Computed values

- CsNbB2O6 (Pmn21), (110) surface, ending in B over 2 O: r²SCAN change in distance of the outermost B atoms from the slab midplane on relaxation -0.05 Å